c-Si, Fe$_{i}$, in the lowest-lying minimum on its diffusion path
functional: DFT (PBEsol)
remark: the same calculation in r2SCAN missed its lab check
triply degenerate eigenvalue of the elastic dipole tensor (q = 0, > 0 for dilatation of the crystal): -1.0 eV